Calculated properties

| formula | symmetry | theory | remark | bulk modulus B [GPa] |
|---|---|---|---|---|
| Pd<sub>2</sub>Cr<sub>2</sub>C | R-3m | MACE-MPA-0 (machine-learned potential) | - | 162 |
| Ni<sub>3</sub>CoCr<sub>12</sub>Nb<sub>4</sub>Ta<sub>4</sub> | C2/m | SevenNet-l3i5 (machine-learned potential) | - | 210 |
| W<sub>2</sub>Co<sub>4</sub>Si<sub>3</sub>Ge | Amm2 | r²SCAN | - | 231 |
| Pt<sub>2</sub>Pd<sub>3</sub>Co<sub>4</sub>Fe | Pmmm | EAM (force field) | - | 202 |
| AuRb<sub>4</sub>KO<sub>2</sub>Te | P4/mmm | HSE | - | 21 |
| Ti4Mo3 | C2/m | GGA-PBEsol | - | 171 |
| Ti<sub>4</sub>Sb<sub>4</sub>Te<sub>3</sub>Se | C2 | PET-MAD-S 1.6 (machine-learned potential) | - | 73 |
| KNaPH | P3m1 | MACE-MPA-0 (machine-learned potential) | - | 20 |
| Zn<sub>3</sub>BeS<sub>4</sub> | P-43m | AM05+U | - | 81 |
| Ir<sub>4</sub>SbAs<sub>3</sub>Te<sub>4</sub> | P1 | MACE-MPA-0 (machine-learned potential) | - | 129 |
| Al<sub>2</sub>BPAs<sub>2</sub> | P3m1 | r²SCAN | - | 88 |
| PtPd<sub>3</sub>Fe<sub>12</sub> | Im-3m | GGA-PBEsol | - | 194 |
| NiUSr<sub>2</sub>O<sub>6</sub> | Fm-3m | PBEsol+U | - | 138 |
| Cu<sub>2</sub>CaAs<sub>2</sub> | P-3m1 | PET-OMAD-S (machine-learned potential) | doubtful: the cell is unstable against strain in DFT | 72 |
| Hg<sub>6</sub>Cd<sub>4</sub>Se<sub>4</sub>TeS<sub>5</sub> | Pm | Stillinger-Weber (force field) | - | 58 |
| Al<sub>2</sub>B<sub>4</sub>As<sub>3</sub>PSb<sub>2</sub> | Cm | PET-OMAD-S (machine-learned potential) | - | 93 |
| RhLaGeO | P4/nmm | MACE-MPA-0 (machine-learned potential) | - | 108 |
| TiCo4Ni4 | I4/mmm | SevenNet-0 (machine-learned potential) | - | 149 |
| TaCa<sub>6</sub>O<sub>8</sub> | Fm-3m | GGA-PBEsol | - | 109 |
| In<sub>2</sub>ZnPd<sub>3</sub> | P4/mmm | GGA-PBEsol | - | 147 |
| KHI<sub>2</sub> | I4/mcm | GGA-PBEsol | - | 11 |
| ordered Hf<sub>0.5</sub>Ti<sub>0.5</sub>Te<sub>2</sub> | Imma | GGA-PBEsol | - | 39 |
| Mo5Al3 | I4/mcm | PET-MAD-S 1.6 (machine-learned potential) | - | 194 |
| MnWTa<sub>2</sub> | Fm-3m | GGA-PBEsol | - | 254 |